Calculated properties

PBEsol predicts that PdRuCo8 in P2/m (-3% biaxial strain in the (010) plane) has a volume of 10.8 Å³ per atom.
PBE predicts that CsLiCoF4 in P4/mmm (at 4.5 GPa) (remark: doubtful) has a net magnetic moment of 0.00 μB per atom.
r²SCAN predicts that CsNiI3 in #194 (remark: doubtful) has a hole mass (harmonic mean over directions) of 1.906 m_e.
PET-OMAD-S (machine-learned potential) predicts that Ge7Si in #12 (ε_biax = +0.5% in the (001) plane) has an energy relative to the unstrained cell of 0.527 meV/atom and a mean in-plane stress, positive in tension of 0.731 GPa.